Computed values

formula  symmetry  system  functional  remark  density of states within about 0.4 eV of the Fermi level [states/eV per atom]
Ru₅Si₃  Pbam, orthorhombic  point defect Fe_Ru (next to 7 Ru and 6 Si), 1-in-20 replacement  BLYP  doubtful: the result may owe much to the strain of another method's geometry  0.719
HfTiTa₂Ge₂  I4mm, tetragonal  point defect Pb_Ta, 1-in-10 replacement  DFT-r2SCAN  -  0.471